DFT results

According to DFT (r2SCAN), CaLa₂Pd₃ (P4/mmm) has a cell length a of 3.606 Å and a lattice constant c of 10.97 Å.

According to hybrid DFT (HSE06), the neutral tantalum vacancy in TiTaAl₂ (P4/mmm) (relative to the pure elements, supercell of 32 atoms) (remark: doubtful: it includes the strain energy of another functional's geometry) has an E_form of 1.49 eV.

According to hybrid DFT (HSE06), MgTiAuAg (F-43m) has an electronic density of states near the Fermi level (within about 0.2 eV) of 0.457 states/eV per atom and an average vF of 4.734 10⁵ m/s.

According to PET-OMat-S+D3(BJ) (machine-learned potential), strontium incorporated on the barium sublattice in BaSi₂ (barium disilicide) (P4₃32) (site fraction 1/16) has a substitution energy E_sub of -0.09 eV.